First-principles data

With HSE06, we obtain for MnO6SrTe in No. 149 an electronic permittivity of 3.84, a refractive index of 1.96, a birefringence of 0.342, a reflectance below the gap of 0.105 and an electronic polarisability of 14.1 Å³ per formula unit.
With r2SCAN+SOC, we obtain for AsBa2MgP in No. 36 (remark: The undoped crystal's own electrons and holes change the coefficient by 10 μV/K or more up to 10¹⁸ per cm³ at 900 K, and the second set's often at heavier doping and lower temperature too. Those values hang on the gap, and on giving electrons and holes the same relaxation time. r2SCAN usually makes a gap too narrow. HSE06 gives these bands a gap of 1.37 eV) a undoped conductivity over relaxation time (a, 600 K) of 0.00018 ×10¹⁸ per Ω m s, a undoped conductivity over relaxation time (a, 900 K) of 0.011 ×10¹⁸ per Ω m s, a undoped conductivity over relaxation time (b, 600 K) of 4.1e-05 ×10¹⁸ per Ω m s, a undoped conductivity over relaxation time (b, 900 K) of 0.0024 ×10¹⁸ per Ω m s, a undoped conductivity over relaxation time (c, 600 K) of 5.7e-05 ×10¹⁸ per Ω m s and a undoped conductivity over relaxation time (c, 900 K) of 0.0040 ×10¹⁸ per Ω m s.
With r²SCAN, we obtain for Y4Ag3Al in P4/mmm a plasma energy of 3.7 eV, a root mean square Fermi speed of 0.44 ×10⁶ m/s, a states of both spins at Fermi level of 0.66 per eV per atom, an electron phonon coupling lambda of 0.47, a transport electron phonon coupling of 0.51 and a phonon energy below which half of the transport coupling lies of 7.9 meV.
Calculations on bismuth diselenide (BiSe2) in No. 12 with HSE06+SOC yield a undoped conductivity over relaxation time (600 K) of 0.0050 ×10¹⁸ per Ω m s and a undoped conductivity over relaxation time (900 K) of 0.097 ×10¹⁸ per Ω m s.